Simulation summary

r²SCAN+rVV10 predicts that LaZnGa (space group P63mc, hexagonal) has a ρ_calc of 6.65 g cm⁻³, an E_compound − E_competing phases of -15 meV/atom, a cohesive energy of the solid of 3.61 eV per atom and a total density of states (TDOS) at EF of 0.08 per eV per atom. r²SCAN+rVV10 gives tetragonal scheelite BiVO4 (space group I41/a) a ΔEf of -2.17 eV per atom.